Computed values

Q: What does r2SCAN meta-GGA give for ZnCaBaSb2 (space group No. 36) (on the lattice of BaCaZnBi2)?
A: The calculated minimum vertical band gap is 0.586 eV.